Calculated properties

Compound, Method, Remark, Result
a-(La2O3)0.397(ZrO2)0.529(Nb2O5)0.074, r2SCAN meta-GGA, a learned potential made the glass, static dielectric constant 25.6
a-Ge37Se63 (at.%), r2SCAN with HSE06's shift, a learned potential made the glass, refractive index at 1550 nm 2.661
a-Si0.61Al0.39O1.1N0.47, r2SCAN+rVV10, a learned potential made the glass, density 2.789 g/cm³; Young's modulus 136 GPa; mean coordination of the cations 4.14; mean bond length 1.738 Å; formation energy -2.40 eV/atom
a-B54Si22N18C6 (mass density 2.317 g cm⁻³), r2SCAN+rVV10, a learned potential made the glass, Young's modulus 207 GPa; mean coordination 4.21; mean bond length 1.802 Å; formation energy -0.0758 eV/atom; pressure -3.4 GPa
a-Si0.95Zr0.05O1.33N0.44, r2SCAN meta-GGA, a learned potential made the glass, static dielectric constant 5.23
a-(SiO2)0.726(B2O3)0.274, r2SCAN with HSE06's shift, a learned potential made the glass, theoretical Tauc gap 8.27 eV; refractive index at 633 nm 1.463
a-(HfO2)0.743(ZrO2)0.209(Y2O3)0.047, r2SCAN with HSE06's shift, a learned potential made the glass, theoretical Tauc gap 5.33 eV; refractive index at 633 nm 2.091
amorphous As27Ge18Si15Te32.8Se7.2, a learned potential, -, density 4.654 g/cm³; number density 32.95 atoms/nm³; mean coordination 2.962
a-(SiO2)0.895(Al2O3)0.053(MgO)0.053, a learned potential, -, density 2.258 g/cm³; number density 67.78 atoms/nm³; mean coordination of the cations 4.035
a-(Nb2O5)0.435(La2O3)0.304(HfO2)0.261, r2SCAN+rVV10, a learned potential made the glass, density 5.925 g/cm³; Young's modulus 84.3 GPa; mean coordination of the cations 6.41; mean bond length 2.212 Å; formation energy -3.34 eV/atom
a-Sn9Ge11Te39S41 (at.%), r2SCAN+rVV10, a learned potential made the glass, density 4.419 g/cm³; Young's modulus 20.7 GPa; mean coordination 2.48; mean bond length 2.494 Å; formation energy -0.120 eV/atom
a-Ge23Se77 (at.%), r2SCAN+rVV10, a learned potential made the glass, density 4.179 g/cm³; Young's modulus 13.8 GPa; mean coordination 2.46; mean bond length 2.375 Å; formation energy -0.125 eV/atom
a-Ge32Si14Sb14S40 (at.%), a learned potential, -, density 3.354 g/cm³; number density 35.41 atoms/nm³; mean coordination 3.095
a-(SiO2)0.758(Al2O3)0.242, r2SCAN+rVV10, a learned potential made the glass, density 2.390 g/cm³; Young's modulus 77.9 GPa; mean coordination of the cations 4.06; mean bond length 1.681 Å; formation energy -3.00 eV/atom
a-LaO1.09N0.27, r2SCAN meta-GGA, a learned potential made the glass, static dielectric constant 26.5
amorphous B65Mg27Al8 oxide, r2SCAN meta-GGA, a learned potential made the glass, static dielectric constant 6.23